Simulation summary

(102)-oriented CoSbSe surface (space group P2/m)
functional: DFT (r2SCAN)
surface energy: 0.8 J/m²

NiTa2O6 (space group P42/mnm), (110) surface
functional: DFT (r2SCAN)
surface energy: 1.1 J/m²

(100)-oriented A15 V₃Sb surface
functional: DFT (r2SCAN)
surface energy: 2.2 J/m²

(100)-oriented antiperovskite Ba₃SnO surface
functional: r²SCAN+rVV10
surface energy: 0.8 J/m²